Simulation summary

ZnHfSb [#129] by WC => density of states within about 0.2 eV of the Fermi energy 0.388 states/eV per atom
Sc4TiVNi6 [#12] by HSE06 => density of states within about 0.4 eV of the Fermi energy 0.454 states/eV per atom